First-principles data

Sc2Al2GaN5 (R-3m)
functional: HSE06 hybrid DFT
bulk modulus: 244 GPa